Computed values

## gaseous GeMe2(OH)2
PBE0-D3(BJ) results
d_Ge-C (central atom-ligand bond): 1.929 Å
d_Ge-O (central atom-ligand bond): 1.782 Å
intrinsic atomic orbital charge on the central Ge: 1.39 e
Bader partial charge on the Ge centre: 2.04 e

## 3C-SiC [F-43m, no. 216], Fe_Si center, charge -1, 5 unpaired electrons, no free-carrier scattering, 1e20 defects/cm³
HSE06 (partly with r²SCAN force constants) + T-matrix and Boltzmann transport results
remark: the same calculation in r2SCAN missed its lab check on dopants that give free carriers; the defect's scattering is probably a little low; leaves out scattering by the defect's spin or reorientation; may not be converged in the phonon mesh
κph at T = 200 K: 413 W/mK
κph at T = 400 K: 208 W/mK
κph at T = 600 K: 145 W/mK

## TiN(111) with a complete O monolayer at the would-be N positions and 1/3 ML of H bound to O, surface O atom (bonded to 3 Ti; 0.1 Å below the adsorbate-free surface's top heavy atom; one of 3 alike) beside reacted Sn(NMe2)4 (split into C6H20N3Sn (with H2 from the slab, with no bond to the surface) and C2H7N (with H from the slab, with no bond to the surface)), coverage 1.08 per nm²
r²SCAN on r²SCAN+rVV10 geometries results
remark: an idealized termination; other products may be lower
Bader charge on O in the ground state: -1.23 e
Bader charge of O with the core hole (hole charge included): -0.81 e

## non-crystalline In–Ga–Zn oxide with [In]:[Ga]:[Zn] = 1:3:2, O atom (bonded to 1 In and 2 Ga at 1.82 to 2.36 Å), defect-free, quenched sample 4
HSE06 on r²SCAN geometries results
remark: such values missed their lab check; a learned potential made the glass; the sign means little, as η is near 1
C_Q(¹⁷O): -4.95 MHz

## bare (101)-oriented anatase TiO2 substrate, ordered monolayer of the thiol C12H23F3S (R-SH → RS* + H*, R = 12,12,12-trifluorododecyl, H* on a surface anion), 2.58 molecules per nm², 1 per cell
rev-vdW-DF2 results
remark: this kind of calculation missed its lab check; such tilts were far too large; protons moved, so the layer isn't quite the equation's product
polar angle of the tail axis measured from the substrate normal: 63 °

## gas-phase reaction Mo(MeCp)(CO)(NO) + Si(OH)2(OSiH3)2 → MoH(OSi(OH)(OSiH3)2)(MeCp)(CO)(NO), second reactant: a molecular model of a geminal silanol; surface modeled: silica
ωB97X-D3(BJ) results
separation in the product of the hydrogen and oxygen atoms whose bond was cleaved: 3.51 Å
Mayer bond order of the broken H-O bond in the product: 0.00
Mo–H internuclear separation for the product's new bond: 1.69 Å
BO_Mayer(Mo–H) of the new bond in the product: 0.77
Mo–O internuclear separation for the product's new bond: 2.04 Å
BO_Mayer(Mo–O) of the new bond in the product: 0.67

## H2S adsorbate on monoclinic ZrO2(001) bearing 7.5 bridging F per nm² from fluorination, coverage 0.93 per nm², intact
r²SCAN+rVV10 results
closest bonding distance of adsorbate S to surface Zr: 2.83 Å
shortest H-bond distance r(H···O), adsorbate S-H donor: 2.03 Å
largest S-H bond length change upon adsorption: 0.017 Å

## CH2C(CH2)O/Ir(111) adsorption system
rev-vdW-DF2 results
q_Bader(ads): -0.40 e
work function change upon adsorption at one adsorbate per 1.03 nm²: -0.53 eV
top harmonic vibrational frequency of the adsorbed species: 3079 cm⁻¹

## non-crystalline In–Ga–Zn oxide with [In]:[Ga]:[Zn] = 2:1:2, O atom (neighbours Ga at 1.83 Å (which has 4 O), Ga at 1.95 Å (5 O), In at 2.21 Å (6 O); 3.92 Å from the defect) at an O vacancy (charge 0; the missing O was bonded to 2 In, 1 Ga and 1 Zn; nearest metals Zn at 1.5 Å, In at 1.9 Å, Ga at 2.5 Å, In at 2.6 Å and Zn at 3.1 Å)
LAK ΔSCF on r²SCAN geometries results
remark: not checked against measurements; a learned potential made the glass
oxygen 1s core-level binding energy minus its mean value in the film without defects: -0.11 eV

## surface reaction SiI2* → SiI* + I* on the Si-terminated MnP-type RhSi(011) surface (axes b < a < c)
harmonic transition-state theory on rev-vdW-DF2 results
remark: this method missed its lab check on barriers
log₁₀ of the forward rate constant kf (s⁻¹) at 200 °C: 8.8
log₁₀ of the forward rate constant kf (s⁻¹) at 300 °C: 9.4
log₁₀ of the forward rate constant kf (s⁻¹) at 400 °C: 9.9
log10 kb (s⁻¹ per site, unit coverages) at 300 °C: 9.7
log10 of the reactive sticking coefficient at 300 °C: 0.0

## unsupported (110) nanosheet of 7 cation layers taken from cubic rock-salt AlN (Fm-3m), bare
one-shot HSE06 on r²SCAN+rVV10 orbitals and geometries results
remark: not checked against measurements; the k-mesh can miss a band edge
ionisation energy (mean of both faces): 5.37 eV
EA (average of both surfaces): 3.08 eV
calculated VBM–CBM gap (counting any surface states): 2.29 eV

## hexagonal La2O3 [P-3m1, no. 164], vanadium substitutional on La
DD-RSH-CAM results
remark: this method missed its lab check on levels
emission FWHM at room temperature for hole capture in charge state 0: 0.84 eV

## polar orthorhombic (Pca2_1) Hf0.5Zr0.5O2, Sn on 6.25% of cation sites, uncompensated O vacancies on 1.56% of O sites, stress-free, one quasi-random Hf15Zr15Sn2O63 cell, uniform polarization reversal with oxygen crossing the cation planes, through Pbcm
PBEsol results
remark: the same calculation in r2SCAN+rVV10 missed its lab check; real films switch at far lower fields
intrinsic coercive field from max. dE/dP along the path, forward switching: 14.6 MV/cm
intrinsic Ec from the steepest slope of the path (backward): 15.1 MV/cm

## gas-phase reaction GaMe2(O2CH) → GaHMe2 + CO2
transition-state theory on r²SCAN-D4//PBE0-D3(BJ) results
remark: not checked against measurements
log10(k∞/s⁻¹) at 200 °C: -1.3
log10(k∞/s⁻¹) at 300 °C: 1.3
log10(k∞/s⁻¹) at 400 °C: 3.2

## reaction Ru(C2H5)(Cp)* → Ru(C2H5)* + (Cp)* on Ru(10-11)
r²SCAN+rVV10//rev-vdW-DF2 results
remark: this method puts whole depositions too far uphill
ΔE_rxn (species adsorbed separately): -0.73 eV

## Mg [P63/mmc], slip by 1/3[-12-10] on (10-10)
RPBE on r²SCAN geometries results
remark: not checked against measurements
unstable stacking energy, atoms relaxed only perpendicular to the fault plane: 199 mJ/m²

## amorphous Ta2O5 surface bearing 4.7 OH groups per nm², reaction O-H* + Hf(MeCp)2Me2 → O-Hf(MeCp)2Me* + CH4 (Hf(MeCp)2Me2 = dimethylbis(methylcyclopentadienyl)hafnium), 1.27 nm² cell
r²SCAN+rVV10 results
remark: this method missed its lab check on barriers; one patch of a glass that a learned potential made; the saddle covers only part of the step; the slab has a lower form
activation energy Ea referenced to the adsorbed state: 0.40 eV
ETS − E(separated reactants): -1.05 eV

## alpha-quartz SiO2 [P3221], B on Si's site next to interstitial Cu, charge +1, spin 1/2, about C1 symmetry, nucleus: O with 1 B at 1.59 Å, 1 Si at 1.65 Å and 1 Cu at 1.84 Å, 1.84 Å from the atom with the most spin
HSE06 results
principal component of A(¹⁷O) with the smallest absolute value: -17.6 MHz
oxygen-17 hyperfine interaction tensor eigenvalue with the middle absolute value: -17.6 MHz
oxygen-17 hyperfine interaction tensor eigenvalue farthest from zero: -65.9 MHz
core-polarization contribution to the ¹⁷O isotropic hyperfine coupling constant: 12.1 MHz

## CH2NH on the Si/Ti-terminated C54 TiSi2(131) surface (a < b < c setting)
rev-vdW-DF2 results
shortest interfacial C–Si bond, adsorbate C to surface Si: 1.95 Å
shortest interfacial N–Si bond, adsorbate N to surface Si: 1.84 Å
shortest interfacial N–Ti bond, adsorbate N to surface Ti: 2.21 Å
maximum C-H bond length within the adsorbate: 1.11 Å
intramolecular C–N bond length of the adsorbed species: 1.48 Å
intramolecular N–H bond length of the adsorbed species: 1.03 Å

## zinc-blende GaAs, nearest-neighbor V_As–H_i pair, charge +1, spin 1/2, about Cs symmetry, nucleus: Ga with 4 As at 2.45 to 2.47 Å, 4.09 Å from the atom with the most spin, mean of 2 alike
r²SCAN on HSE06 geometries results
remark: this charge is never the stable one; the isotropic part lacks core polarization; in a test radical the isotropic part was over 25% off the all-electron value
gallium-69 contact hyperfine constant: 92.9 MHz
⁶⁹Ga anisotropic hyperfine parameter b (A∥ = a + 2b): 4.89 MHz

## monoclinic Ga2O3, Fe_Ga center, charge +1, spin 2, on the Ga site with 6 O at a mean 2.00 Å, about C1 symmetry, nucleus: O with 1 Fe at 1.87 Å and 2 Ga at 1.88 Å, 1.87 Å from the atom with the most spin
HSE06 results
remark: the ground state is unsure
¹⁷O isotropic hyperfine coupling constant: -7.49 MHz
b(¹⁷O) in A∥ = a + 2b: -2.60 MHz
CQ(¹⁷O): 6.81 MHz
asymmetry parameter of the electric-field-gradient (EFG) tensor: 0.54
Voronoi spin population of the atom: 0.048 electrons
s-orbital spin population in the atom's PAW sphere: 0.003 electrons

## ZnGaInO4 [P2/m, no. 10], Ir_Ga center, with its cations ordered, net spin 1 μB at charge +3 and 0 μB at charge +2
r²SCAN results
remark: one charge would lose its carrier to a band; from an extrapolated curve; such barriers missed their lab check, and real ones can be far lower
activation barrier for capture of an electron at charge +3, Marcus model: 1.16 eV
Marcus activation energy for hole capture by the defect in charge state +2: 0.46 eV

## an adlayer of Cp on Mo(110), 1.12 nm² cell
rev-vdW-DF2 results
work function of the adsorbate-covered surface at 3.6 per nm²: 3.58 eV
Δq_Bader per adsorbate (mean, negative for electron gain) at 3.6 nm⁻²: -1.05 e

## interstitial Sn atom in amorphous hydrogenated silicon carbonitride, a-SiCN:H, containing 39 at.% H, charge 0, mean over cells
HSE06 on r²SCAN geometries results
remark: not checked against measurements; the glass is a bond-switching model; a lower path may be missing; an electronic state is unsure
migration barrier over 10 Å from the lowest-energy site: 2.78 eV

## zinc-blende CdS [F-43m], interstitial As
r²SCAN with HSE06 band edges results
remark: a lower state may be missing; the guest may have taken a host atom's site; an unsure finite-size correction; a charge may not be stable
E(+2/+3) - E_VBM: 0.64 eV
E_CBM - E(+2/+3): 1.46 eV

## zircon (ZrSiO4), In_Zr center, with the pure elements as reservoirs
HSE06 results
remark: a lower state may be missing; a hybrid suits this metal reservoir poorly; not checked against measurements
defect formation enthalpy with the Fermi energy at midgap: 6.58 eV
thermodynamically stable charge state at EF = E_VBM + Eg/2: -1 e
formation energy in the +1 charge state with the Fermi level at the valence band maximum: 8.74 eV
formation energy in the -1 charge state with the Fermi level at the valence band maximum: 9.80 eV

## β-Si3N4(0001) with 6.0 F and 6.0 NH per nm², recoil ejection of SiF from the surface, kick along the outward normal to the group SiF as a whole, which has 3 Si-N bonds to the surface and whose Si lies 1.28 Å below the highest atom, 1.50 nm² cell at 0 K, one trajectory after a recoil of 21.86 eV
r²SCAN molecular dynamics results
upward displacement of the SiF after 76.17 fs: 3.52 Å
upward displacement of the SiF after 119.61 fs: 4.00 Å

## amorphous In-Ga-Zn oxide (In:Ga:Zn = 10:1:1), In atom (neighbours O at 2.13, 2.15, 2.16 and 2.17 Å; H at 1.82 Å; nearest metal In at 3.17 Å; 1.82 Å from the defect) at an O vacancy holding one H (charge -1; as H on metal; the missing O was bonded to 3 In; nearest metals In at 2.1 Å, In at 2.2 Å, In at 2.3 Å, In at 2.6 Å and In at 3.6 Å)
LAK on r²SCAN geometries results
remark: such values missed their lab check, which had only other elements; a learned potential made the glass; it may ionize in a larger cell; metals trap two of the electrons, and in HSE06 such forms are almost never as stable as charge +1
indium-115 quadrupolar coupling C_Q: 297 MHz
EFG tensor asymmetry: 0.13

## a shorted capacitor of polar (Pca21) Hf0.5Zr0.5O2 (111) between W-ended WN(0001) electrodes, 6 cation planes thick, ordered alloy, NiAs-type WN strained to fit the film, abrupt single-domain model, polarization counted from cubic fluorite
TASK on r²SCAN+rVV10 geometries results
remark: not checked against measurements
Ez in the film (+z along the out-of-plane polarization): 4.6 MV/cm

## substitutional Mo on the Ta site in amorphous Ir45Ta55, mean over sites
r²SCAN results
remark: a learned potential made the glass
Mo Bader charge: 0.15 e
Bader volume of Mo: 15.1 Å^3
μ(Mo): 0.0 μ_B
nearest-neighbour distance from Mo: 2.62 Å

## interstitial C solute atom at the Σ27 asymmetric grain boundary of bcc W, (1 -4 1)/(-11 -4 5), 35.4°, site ranked 3 of 77 from the most stable by a learned potential, 0.78 solute atoms per nm²
r²SCAN results
remark: not checked against measurements; the solute changed the boundary's structure
segregation energy E_seg, referenced to the lowest-energy site in bulk W (negative means segregation is favorable): -2.79 eV

## elementary step CHNH2* + * → CHNH* + H* on tetragonal WSi2(112) with Si termination
harmonic transition-state theory on optB88-vdW//rev-vdW-DF2 results
remark: the same calculation in rev-vdW-DF2 missed its lab check on barriers
log10 kb (s⁻¹ per site, unit coverages) at 300 °C: 3.0